Simulation summary

amorphous Ga-Zn mixed oxide with a molar Ga-to-Zn ratio of 1:2, H atom (neighbours Ga at 1.62 Å (which has 3 O), Zn at 1.73 Å (3 O); nearest O at 2.72 and 2.72 Å) at an O vacancy with one H 2.1 Å away (charge +1; as H on metal; the missing O was bonded to 3 Ga; the metals nearest to the vacant site are Ga at 1.9 Å, Ga at 2.2 Å, Ga at 2.4 Å, Zn at 2.6 Å and Zn at 2.7 Å) by DFT (r2SCAN) (remark: such values missed their lab check, which had only other elements; a learned potential made the glass) → quadrupole coupling C_Q of ²H 0.066 MHz, field-gradient asymmetry η 0.48
amorphous In-Ga mixed oxide with a molar In-to-Ga ratio of 1:5, H atom (of a hydroxyl; nearest O at 0.996 and 1.62 Å; its O has Ga at 1.92 Å (which has 4 O), In at 2.24 Å (5 O)) at interstitial H (charge -1; as a hydroxyl; nearest metals Ga at 2.6 Å, In at 2.7 Å, Ga at 2.8 Å, Ga at 2.9 Å and Ga at 3.2 Å) by DFT (r2SCAN) (remark: such values missed their lab check, which had only other elements; a learned potential made the glass; metals trap two of the electrons, and in HSE06 such forms are almost never as stable as charge +1; includes a lasting rearrangement of the glass) → quadrupole coupling C_Q of ²H 0.200 MHz, field-gradient asymmetry η 0.10
amorphous In-Ga mixed oxide with a molar In-to-Ga ratio of 2:1, H atom (neighbours In at 1.91 Å (which has 5 O), In at 1.95 Å (5 O); nearest O at 2.56 and 2.57 Å) at an O vacancy holding two H (charge 0; as two H on metals; the missing O was bonded to 4 In; nearest metals In at 2.2 Å, In at 2.2 Å, In at 2.3 Å, In at 2.4 Å and Ga at 3.7 Å) by DFT (r2SCAN) (remark: such values missed their lab check, which had only other elements; a learned potential made the glass) → quadrupole coupling C_Q of ²H 0.037 MHz, field-gradient asymmetry η 0.85
amorphous Ga-Zn mixed oxide with a molar Ga-to-Zn ratio of 2:1, H atom (of a hydroxyl; nearest O at 0.980 and 1.97 Å; its O has Ga at 1.88 Å (which has 4 O), Zn at 2.02 Å (4 O)) at interstitial H (charge +1; as a hydroxyl; nearest metals Ga at 2.4 Å, Zn at 2.4 Å, Ga at 2.6 Å, Ga at 3.1 Å and Ga at 3.3 Å) by LAK on r2SCAN geometries (remark: such values missed their lab check, which had only other elements; a learned potential made the glass) → quadrupole coupling C_Q of ²H 0.249 MHz, field-gradient asymmetry η 0.04
amorphous In-Ga mixed oxide with a molar In-to-Ga ratio of 1:1, H atom (neighbours Ga at 1.67 Å (which has 4 O), In at 2.03 Å (4 O); nearest O at 2.35 and 2.36 Å) at an O vacancy with one H 2.1 Å away (charge -1; as H on metal; the missing O was bonded to 1 In and 2 Ga; the metals nearest to the vacant site are Ga at 1.4 Å, In at 1.7 Å, Ga at 2.5 Å, Ga at 3.4 Å and Ga at 3.4 Å) by HSE06 on r2SCAN geometries (remark: such values missed their lab check, which had only other elements; a learned potential made the glass; the structure isn't a minimum in HSE06; metals trap two of the electrons, and in HSE06 such forms are almost never as stable as charge +1) → quadrupole coupling C_Q of ²H 0.046 MHz, field-gradient asymmetry η 0.69
non-crystalline Ga₂O₃, H atom (of a hydroxyl; nearest O at 0.986 and 1.86 Å; its O has Ga at 1.87 Å (which has 4 O), Ga at 1.96 Å (5 O)) at interstitial H (charge -1; as a hydroxyl; nearest metals Ga at 2.5 Å, Ga at 2.5 Å, Ga at 2.7 Å, Ga at 2.9 Å and Ga at 3.1 Å) by LAK on r2SCAN geometries (remark: such values missed their lab check, which had only other elements; a learned potential made the glass; metals trap two of the electrons) → quadrupole coupling C_Q of ²H 0.224 MHz, field-gradient asymmetry η 0.11
non-crystalline In₂O₃, H atom (of a hydroxyl; nearest O at 1.004 and 1.67 Å; its O has In at 2.22 Å (which has 6 O), In at 2.24 Å (4 O), In at 2.46 Å (6 O)) at interstitial H (charge -1; as a hydroxyl; nearest metals In at 2.5 Å, In at 2.6 Å, In at 2.7 Å, In at 2.8 Å and In at 2.9 Å) by DFT (r2SCAN) (remark: such values missed their lab check, which had only other elements; a learned potential made the glass; it may ionize in a larger cell; metals trap two of the electrons, and in HSE06 such forms are almost never as stable as charge +1; includes a lasting rearrangement of the glass) → quadrupole coupling C_Q of ²H 0.185 MHz, field-gradient asymmetry η 0.06
amorphous In-Ga mixed oxide with a molar In-to-Ga ratio of 3:1, H atom (neighbours In at 1.84 Å (which has 6 O), In at 2.15 Å (6 O), In at 2.30 Å (5 O); nearest O at 2.34 and 2.45 Å) at interstitial H (charge -1; as H on metal; nearest metals In at 1.8 Å, In at 2.1 Å, In at 2.3 Å, In at 2.8 Å and In at 3.5 Å) by LAK on r2SCAN geometries (remark: such values missed their lab check, which had only other elements; a learned potential made the glass; usually not the lowest form at this charge) → quadrupole coupling C_Q of ²H 0.038 MHz, field-gradient asymmetry η 0.32
a-In–Ga–Zn–O with cation ratio In:Ga:Zn = 5:1:3, H atom (neighbours Zn at 1.73 Å (which has 4 O), Zn at 1.94 Å (4 O), In at 2.27 Å (5 O); nearest O at 2.54 and 2.55 Å) at interstitial H (charge -1; as H on metal; nearest metals Zn at 1.7 Å, Zn at 1.9 Å, In at 2.3 Å, Ga at 2.4 Å and Zn at 3.1 Å) by HSE06 on r2SCAN geometries (remark: such values missed their lab check, which had only other elements; a learned potential made the glass; usually not the lowest form at this charge; the sign means little, as η is near 1) → quadrupole coupling C_Q of ²H 0.028 MHz, field-gradient asymmetry η 0.97
amorphous Ga-Zn oxide (Ga:Zn = 1:1), H atom (of a hydroxyl; nearest O at 0.985 and 1.78 Å; its O has Ga at 1.88 Å (which has 4 O), Zn at 1.99 Å (4 O)) at interstitial H (charge -1; as a hydroxyl; nearest metals Zn at 2.4 Å, Ga at 2.5 Å, Ga at 2.6 Å, Zn at 2.6 Å and Ga at 2.9 Å) by DFT (r2SCAN) (remark: such values missed their lab check, which had only other elements; a learned potential made the glass; metals trap two of the electrons) → quadrupole coupling C_Q of ²H 0.230 MHz, field-gradient asymmetry η 0.07
a-In–Ga–Zn–O with cation ratio In:Ga:Zn = 1:3:2, H atom (of a hydroxyl; nearest O at 0.981 and 1.82 Å; its O has Ga at 1.83 Å (which has 4 O), Zn at 1.92 Å (4 O)) at interstitial H (charge +1; as a hydroxyl; nearest metals Ga at 2.4 Å, Zn at 2.6 Å, Ga at 2.7 Å, Ga at 2.9 Å and Zn at 3.0 Å) by LAK on r2SCAN geometries (remark: such values missed their lab check, which had only other elements; a learned potential made the glass) → quadrupole coupling C_Q of ²H 0.240 MHz, field-gradient asymmetry η 0.09
amorphous In-Ga-Zn oxide (In:Ga:Zn = 2:3:1), H atom (neighbours Ga at 1.70 Å (which has 4 O), In at 2.16 Å (5 O); nearest O at 2.48 and 2.48 Å) at interstitial H (charge -1; as H on metal; nearest metals Ga at 1.7 Å, In at 2.2 Å, Ga at 2.8 Å, Zn at 2.9 Å and In at 3.0 Å) by HSE06 on r2SCAN geometries (remark: such values missed their lab check, which had only other elements; a learned potential made the glass; usually not the lowest form at this charge; includes a lasting rearrangement of the glass) → quadrupole coupling C_Q of ²H 0.065 MHz, field-gradient asymmetry η 0.07
a-In–Ga–Zn–O with cation ratio In:Ga:Zn = 1:3:6, H atom (neighbours Ga at 1.63 Å (which has 4 O), In at 1.94 Å (5 O), Zn at 2.20 Å (3 O); nearest O at 2.39 and 2.39 Å) at an O vacancy holding one H (charge -1; as H on metal; the missing O was bonded to 1 In, 1 Ga and 2 Zn; nearest metals Zn at 1.6 Å, Zn at 1.8 Å, Ga at 2.2 Å, In at 2.3 Å and Zn at 2.6 Å) by HSE06 on r2SCAN geometries (remark: such values missed their lab check, which had only other elements; a learned potential made the glass; it may ionize in a larger cell; metals trap two of the electrons, and in HSE06 such forms are almost never as stable as charge +1) → quadrupole coupling C_Q of ²H 0.058 MHz, field-gradient asymmetry η 0.68
low-density amorphous structure of InGaZnO₄ at 5.24 grams per cubic centimetre, H atom (neighbours Zn at 1.60 Å (which has 3 O); nearest O at 2.89 and 2.90 Å) at an O vacancy with one H 2.8 Å away (charge -1; as H on metal; the missing O was bonded to 2 Ga and 2 Zn; the metals nearest to the vacant site are Ga at 1.5 Å, Ga at 1.6 Å, Zn at 2.5 Å, Zn at 2.8 Å and Ga at 3.6 Å) by LAK on r2SCAN geometries (remark: such values missed their lab check, which had only other elements; a learned potential made the glass; metals trap two of the electrons, and in HSE06 such forms are almost never as stable as charge +1) → quadrupole coupling C_Q of ²H 0.062 MHz, field-gradient asymmetry η 0.06
amorphous In-Zn oxide (In:Zn = 1:3), H atom (neighbours Zn at 1.76 Å (which has 3 O), Zn at 1.80 Å (3 O), Zn at 1.91 Å (3 O); nearest O at 2.77 and 2.84 Å) at an O vacancy holding two H (charge +2; as one H on metal and a hydroxyl; the missing O was bonded to 4 Zn; nearest metals Zn at 1.9 Å, Zn at 1.9 Å, Zn at 2.1 Å, Zn at 3.2 Å and Zn at 3.4 Å) by HSE06 on r2SCAN geometries (remark: such values missed their lab check, which had only other elements; a learned potential made the glass) → quadrupole coupling C_Q of ²H -0.040 MHz, field-gradient asymmetry η 0.55
a-In–Ga–Zn–O with cation ratio In:Ga:Zn = 3:1:1, H atom (neighbours Ga at 1.66 Å (which has 4 O), In at 1.99 Å (4 O); nearest O at 2.56 and 2.69 Å) at an O vacancy holding one H (charge +1; as H on metal; the missing O was bonded to 2 In and 1 Ga; nearest metals Ga at 1.8 Å, In at 2.1 Å, In at 2.6 Å, In at 3.2 Å and In at 3.7 Å) by HSE06 on r2SCAN geometries (remark: such values missed their lab check, which had only other elements; a learned potential made the glass) → quadrupole coupling C_Q of ²H 0.057 MHz, field-gradient asymmetry η 0.52
amorphous In-Zn mixed oxide with a molar In-to-Zn ratio of 1:2, H atom (of a hydroxyl; nearest O at 0.972 and 2.23 Å; its O has Zn at 1.97 Å (which has 4 O), Zn at 2.13 Å (5 O), In at 2.41 Å (6 O)) at interstitial H (charge -1; as a hydroxyl; nearest metals Zn at 2.5 Å, Zn at 2.5 Å, In at 2.7 Å, In at 2.9 Å and Zn at 3.0 Å) by DFT (r2SCAN) (remark: such values missed their lab check, which had only other elements; a learned potential made the glass; it may ionize in a larger cell; metals trap two of the electrons, and in HSE06 such forms are almost never as stable as charge +1; includes a lasting rearrangement of the glass) → quadrupole coupling C_Q of ²H 0.281 MHz, field-gradient asymmetry η 0.03
amorphous In-Zn mixed oxide with a molar In-to-Zn ratio of 2:1, H atom (of a hydroxyl; nearest O at 0.969 and 2.12 Å; its O has Zn at 2.05 Å (which has 5 O), In at 2.20 Å (6 O)) at interstitial H (charge +1; as a hydroxyl; nearest metals Zn at 2.4 Å, In at 2.6 Å, In at 2.8 Å, In at 2.8 Å and In at 3.4 Å) by HSE06 on r2SCAN geometries (remark: such values missed their lab check, which had only other elements; a learned potential made the glass; includes a lasting rearrangement of the glass) → quadrupole coupling C_Q of ²H 0.295 MHz, field-gradient asymmetry η 0.02
amorphous Ga-Zn mixed oxide with a molar Ga-to-Zn ratio of 1:5, H atom (of a hydroxyl; nearest O at 0.970 and 2.11 Å; its O has Zn at 2.06 Å (which has 5 O), Zn at 2.07 Å (4 O), Zn at 2.10 Å (3 O)) at interstitial H (charge -1; as a hydroxyl; nearest metals Zn at 2.3 Å, Zn at 2.3 Å, Zn at 2.4 Å, Zn at 2.4 Å and Zn at 2.5 Å) by LAK on r2SCAN geometries (remark: such values missed their lab check, which had only other elements; a learned potential made the glass; it may ionize in a larger cell; metals trap two of the electrons, and in HSE06 such forms are almost never as stable as charge +1; includes a lasting rearrangement of the glass) → quadrupole coupling C_Q of ²H 0.272 MHz, field-gradient asymmetry η 0.01
a-In–Ga–Zn–O with cation ratio In:Ga:Zn = 1:2:1, H atom (of a hydroxyl; nearest O at 1.016 and 1.58 Å; its O has Ga at 1.87 Å (which has 4 O), Ga at 1.89 Å (5 O)) at interstitial H (charge +1; as a hydroxyl; nearest metals Ga at 2.3 Å, Ga at 2.6 Å, In at 2.7 Å, Ga at 2.8 Å and In at 3.0 Å) by DFT (r2SCAN) (remark: such values missed their lab check, which had only other elements; a learned potential made the glass) → quadrupole coupling C_Q of ²H 0.159 MHz, field-gradient asymmetry η 0.11
a-In–Ga–Zn–O with cation ratio In:Ga:Zn = 4:1:1, H atom (of a hydroxyl; nearest O at 0.976 and 1.97 Å; its O has In at 2.09 Å (which has 6 O), In at 2.19 Å (5 O)) at interstitial H (charge +1; as a hydroxyl; nearest metals Zn at 2.5 Å, In at 2.6 Å, In at 2.6 Å, In at 3.3 Å and Zn at 3.4 Å) by HSE06 on r2SCAN geometries (remark: such values missed their lab check, which had only other elements; a learned potential made the glass) → quadrupole coupling C_Q of ²H 0.262 MHz, field-gradient asymmetry η 0.07
amorphous In-Ga mixed oxide with a molar In-to-Ga ratio of 1:2, H atom (neighbours Ga at 1.78 Å (which has 4 O), In at 1.95 Å (4 O); nearest O at 2.36 and 2.39 Å) at interstitial H (charge -1; as H on metal; nearest metals Ga at 1.8 Å, In at 2.0 Å, In at 2.7 Å, Ga at 3.2 Å and In at 3.4 Å) by HSE06 on r2SCAN geometries (remark: such values missed their lab check, which had only other elements; a learned potential made the glass; usually not the lowest form at this charge) → quadrupole coupling C_Q of ²H -0.036 MHz, field-gradient asymmetry η 0.88